First-principles data

near-interfacial As-centered dangling bond (back-bond atoms: 2 Ga) in Al$_2$O$_3$-covered, As-terminated GaAs(001), 0.7 Å into the GaAs from interface 1, the upper As-terminated (001) face of GaAs against Al2O3, total charge +1, reaction: As-H → bare As + H in a nearby bond
functional: HISS
remark: one path at one site in one model; a route with other bond changes is lower; the bonds that change differ from those named; not checked against measurements
transition-state energy relative to the neutral passivated site and a hole at the GaAs valence-band maximum: 1.72 eV